Relaxed structures from a DFT study of the aqueous equilibrium [V(H2O)6]³⁺ + C6H4O2²⁻ ⇌ [V(C6H4O2)(H2O)4]⁺ + 2 H2O; ligand, in any protonation state: catecholate

They can include metastable forms and fragments. Learned potentials proposed many of the starting structures.

A dissolved species (6 C, 12 H, 6 O and 1 V atoms, charge +1, triplet), relaxed in B3LYP-D4 in a continuum of water:
25
pbc="F F F"
V 0.179 -1.13 -0.844
O 1.256 -0.023 0.301
C 0.526 0.918 0.928
C 1.055 1.992 1.651
C 0.183 2.892 2.28
C -1.205 2.718 2.192
C -1.745 1.642 1.473
C -0.883 0.741 0.838
O -1.276 -0.34 0.141
H 2.14 2.117 1.713
H 0.592 3.735 2.842
H -1.876 3.426 2.686
H -2.826 1.495 1.399
O 0.084 0.297 -2.351
O 1.846 -1.903 -1.898
O 0.351 -2.858 0.329
O -1.153 -2.323 -1.973
H 0.807 0.946 -2.393
H -0.742 0.803 -2.428
H 2.665 -1.38 -1.909
H 2.111 -2.822 -1.734
H 1.02 -2.83 1.033
H -0.466 -3.177 0.749
H -1.842 -1.889 -2.503
H -0.801 -3.044 -2.52

A dissolved species (6 C, 14 H, 7 O and 1 V atoms, charge +1, triplet), relaxed in B3LYP-D4 in a continuum of water:
28
pbc="F F F"
V -0.378 -1.617 -0.623
O 0.445 -0.511 0.658
C 0.359 0.748 1.113
C 0.25 0.987 2.495
C 0.208 2.284 3.011
C 0.275 3.382 2.147
C 0.379 3.169 0.769
C 0.42 1.873 0.255
O 0.5 1.643 -1.105
H 0.206 0.119 3.159
H 0.125 2.435 4.09
H 0.245 4.402 2.537
H 0.43 4.012 0.073
O -0.784 -2.9 -2.315
O -1.683 -0.128 -1.37
O 0.974 -0.862 -2.118
O -1.827 -2.374 0.26
O 0.966 -3.144 -0.022
H -1.663 -3.234 0.677
H 1.867 -1.242 -2.108
H -1.223 0.73 -1.461
H 1.767 -2.845 0.439
H -1.678 -3.281 -2.326
H 1.076 0.094 -1.909
H 0.611 2.479 -1.587
H -2.479 0.04 -0.839
H -0.653 -2.501 -3.191
H 1.265 -3.759 -0.711

A dissolved species (6 C, 12 H, 6 O and 1 V atoms, charge +1, triplet), relaxed in B3LYP-D4 in a continuum of water:
25
pbc="F F F"
V -0.052 -1.585 -0.165
O 0.82 0.171 -0.974
C 0.59 1.273 -0.163
C 1.081 2.546 -0.408
C 0.754 3.573 0.49
C -0.054 3.303 1.6
C -0.542 2.011 1.835
C -0.219 0.973 0.951
O -0.636 -0.297 1.108
H 1.708 2.729 -1.284
H 1.132 4.582 0.315
H -0.307 4.106 2.297
H -1.169 1.791 2.702
O -1.171 -3.12 0.742
O 0.248 -2.856 -1.874
O -1.776 -1.171 -1.386
O 1.537 -2.23 0.533
H 2.33 -1.709 0.327
H -2.614 -1.565 -1.091
H -0.755 -3.998 0.768
H -0.162 -2.572 -2.708
H -1.465 -2.941 1.651
H 1.169 -3.079 -2.082
H -1.965 -0.231 -1.544
H 1.518 0.297 -1.638

A dissolved species (6 C, 14 H, 7 O and 1 V atoms, charge +1, triplet), relaxed in B3LYP-D4 in a continuum of water:
28
pbc="F F F"
V -0.881 -0.149 -0.896
O -0.782 0.054 1.047
C 0.477 0.099 1.517
C 0.84 0.464 2.817
C 2.196 0.444 3.182
C 3.176 0.061 2.258
C 2.818 -0.31 0.952
C 1.47 -0.29 0.581
O 0.994 -0.642 -0.626
H 0.067 0.76 3.53
H 2.485 0.733 4.196
H 4.229 0.052 2.551
H 3.575 -0.611 0.222
O -1.574 -2.152 -0.703
O -0.24 -1.093 -2.794
O -2.978 0.182 -0.229
O -0.106 1.847 -1.055
O -2.058 0.765 -2.532
H -0.948 -2.823 -1.019
H -1.808 -2.412 0.203
H 0.73 -1.113 -2.834
H -0.546 -0.796 -3.666
H -2.996 0.042 0.732
H -3.66 -0.404 -0.597
H 0.579 2.091 -0.41
H -0.763 2.562 -1.019
H -2.746 1.374 -2.217
H -1.55 1.266 -3.192

A dissolved species with 12 outer waters (6 C, 36 H, 18 O and 1 V atoms, charge +1, triplet), relaxed in B3LYP-D4 in a continuum of water:
61
pbc="F F F"
V 0.272 -0.134 -0.171
O 1.261 0.929 1.193
C 0.464 1.894 1.706
C 0.918 3 2.429
C -0.012 3.929 2.921
C -1.382 3.752 2.697
C -1.846 2.641 1.975
C -0.926 1.714 1.48
O -1.256 0.61 0.778
H 1.989 3.129 2.599
H 0.342 4.798 3.483
H -2.098 4.481 3.083
H -2.913 2.491 1.791
O 0.27 1.453 -1.478
O 2.014 -0.801 -0.999
O 0.29 -1.897 0.931
O -0.885 -1.113 -1.554
H 0.942 2.182 -1.332
H -0.629 1.874 -1.612
H 2.749 -0.189 -1.254
H 2.103 -1.681 -1.462
H 0.83 -1.798 1.755
H -0.6 -2.242 1.21
H -1.803 -0.796 -1.745
H -0.829 -2.088 -1.742
O 3.954 1.273 1.317
H 4.295 0.522 1.825
H 2.968 1.159 1.321
O 1.861 -1.088 2.986
H 1.401 -0.971 3.831
H 1.725 -0.243 2.499
O -0.602 -3.713 -2.076
H -1.013 -4.254 -1.346
H -1.009 -4.019 -2.901
O -3.554 -0.651 0.816
H -2.73 -0.084 0.888
H -4.207 -0.261 1.416
O 2.191 3.247 -1.186
H 2.244 3.511 -0.254
H 2.915 2.588 -1.305
O -2.151 -2.843 1.595
H -2.774 -2.107 1.361
H -2.279 -3.01 2.542
O 3.912 1.087 -1.354
H 4.136 1.118 -0.385
H 4.75 0.988 -1.83
O -2.178 2.43 -1.808
H -2.429 2.846 -0.968
H -2.695 1.59 -1.838
O -3.362 -0.07 -1.829
H -3.674 -0.303 -0.92
H -4.036 -0.391 -2.447
O 2.082 -3.153 -2.214
H 2.599 -3.822 -1.739
H 1.144 -3.456 -2.156
O -1.691 -5.022 0.004
H -2.51 -5.495 -0.203
H -1.96 -4.276 0.593
O 1.104 0.421 -3.998
H 1.502 -0.439 -3.799
H 0.807 0.753 -3.125

A dissolved species with 12 outer waters (6 C, 36 H, 18 O and 1 V atoms, charge +1, triplet), relaxed in B3LYP-D4 in a continuum of water:
61
pbc="F F F"
V -0.024 -0.375 0.439
O 0.82 1.383 -0.306
C 0.565 2.47 0.488
C 1.08 3.744 0.279
C 0.715 4.773 1.16
C -0.156 4.516 2.224
C -0.675 3.23 2.425
C -0.313 2.196 1.557
O -0.783 0.932 1.662
H 1.755 3.928 -0.56
H 1.115 5.778 1.008
H -0.438 5.323 2.905
H -1.359 3.017 3.25
O -1.137 -1.891 1.388
O 0.6 -1.54 -1.224
O -1.612 -0.111 -0.919
O 1.535 -0.874 1.366
H 2.34 -0.425 1.057
H -2.445 -0.567 -0.645
H -0.811 -2.842 1.34
H 0.584 -1.022 -2.075
H -1.274 -1.663 2.343
H 1.501 -1.956 -1.164
H -1.85 0.839 -1.04
H 1.563 1.481 -1.023
O 3.005 -2.734 -0.983
H 3.261 -3.427 -1.61
H 2.884 -3.169 -0.102
O 4.099 -0.262 -0.532
H 3.834 -1.19 -0.734
H 5.066 -0.25 -0.593
O -0.681 -3.995 -1.601
H -1.628 -3.892 -1.778
H -0.331 -3.078 -1.539
O -2.483 2.502 -1.051
H -1.816 3.111 -0.695
H -2.999 2.21 -0.258
O -3.54 1.328 1.236
H -3.85 0.454 0.929
H -2.611 1.148 1.501
O -3.65 -1.408 0.31
H -4.163 -2.143 -0.059
H -2.893 -1.811 0.79
O -0.27 -4.368 1.124
H -0.388 -4.387 0.145
H 0.687 -4.185 1.27
O -1.33 1.842 -3.633
H -0.991 2.676 -3.992
H -1.773 2.09 -2.797
O 0.658 -0.031 -3.45
H 0.697 -0.474 -4.311
H -0.075 0.635 -3.516
O 2.279 -3.409 1.521
H 2.003 -2.446 1.587
H 2.862 -3.585 2.273
O -1.443 -0.652 3.786
H -1.263 0.116 3.195
H -2.366 -0.551 4.062
O 2.599 1.385 -2.08
H 3.231 0.768 -1.629
H 2.09 0.838 -2.72

A dissolved species with 12 outer waters (6 C, 38 H, 19 O and 1 V atoms, charge +1, triplet), relaxed in B3LYP-D4 in a continuum of water:
64
pbc="F F F"
V -0.878 -0.83 0.701
O -0.059 -0.165 2.297
C -0.129 1.071 2.832
C -0.99 1.336 3.908
C -1.068 2.613 4.473
C -0.279 3.65 3.967
C 0.592 3.401 2.9
C 0.668 2.127 2.332
O 1.525 1.867 1.285
H -1.606 0.516 4.288
H -1.749 2.795 5.308
H -0.333 4.652 4.4
H 1.223 4.195 2.495
O -1.24 -1.539 -1.286
O -1.8 1.02 0.272
O 0.783 -0.114 -0.355
O -2.58 -1.431 1.267
O -0.028 -2.71 1.14
H -2.653 -2.381 1.445
H 1.48 -0.739 -0.689
H -1.422 1.549 -0.48
H 0.754 -2.638 1.749
H -2.186 -1.675 -1.55
H 1.21 0.573 0.209
H 1.543 2.631 0.63
H -2.758 0.917 0.082
H -0.882 -0.91 -1.978
H 0.26 -3.22 0.347
O 4.009 -1.594 1.036
H 4.859 -2.022 1.219
H 4.144 -0.627 1.224
O 1.356 3.675 -0.598
H 0.646 3.232 -1.127
H 2.132 3.702 -1.178
O 2.165 -0.572 -3.739
H 2.425 -1.03 -2.907
H 2.347 -1.21 -4.445
O 0.526 -3.658 -1.351
H 0.282 -4.51 -1.743
H -0.199 -3.027 -1.562
O 1.918 -2.012 2.846
H 1.381 -1.19 2.781
H 2.692 -1.87 2.256
O -0.733 2.38 -1.804
H -0.585 1.606 -2.413
H -1.352 2.966 -2.265
O 2.609 -1.835 -1.304
H 3.2 -1.865 -0.513
H 2.052 -2.642 -1.293
O -0.428 0.117 -3.216
H -1.111 -0.119 -3.888
H 0.464 -0.159 -3.54
O 4.136 1.031 1.675
H 3.213 1.36 1.569
H 4.67 1.595 1.095
O -4.361 -0.05 -0.075
H -5.198 0.162 0.363
H -3.854 -0.657 0.54
O -2.7 -0.547 -4.591
H -2.676 -1.265 -5.242
H -3.152 -0.931 -3.805
O -3.781 -1.583 -2.225
H -4.18 -1.016 -1.518
H -4.31 -2.395 -2.247
